DFT results

We ran r²SCAN on Ni2IrCu (space group Cmmm) and found that its imaginary part of the interband dielectric function at 3 eV is 13 and its imaginary part of the interband dielectric function at 5 eV is 5.2. When monoclinic InRuF6 (space group C2/m, #12) is calculated with r²SCAN+rVV10 shifted to the HSE06 gap, the zero-frequency electronic refractive index is 1.64, the optical dielectric constant is 2.69, the n at 589 nm is 1.66, the long-wavelength birefringence is 0.143, the double refraction for 589 nm light is 0.159 and the Abbe number Vd is 34. We ran r²SCAN+SOC on rhombohedral BaCdAsI (space group R-3m, #166) and found that its magnitude of the valence-band spin splitting is 0.00 meV, its valence-band spin-splitting coefficient α is 0.00 eV Å, its conduction-band spin splitting is 0.00 meV and its spin-splitting coefficient α for conduction electrons is 0.00 eV Å. When monoclinic K2ErPuTe4 (space group P2/m, #10) is calculated with r²SCAN+rVV10 (remark: 4f levels left out), the energy above hull (E_hull) is 2 meV atom⁻¹, the crystallographic density Dx is 5.86 g/cm³ and the net non-4f magnetic moment is 0.00 μB per formula unit.